Calculated properties

Sr3EuO4 in C2/m, No. 12; r²SCAN; theoretical band gap 0.00 eV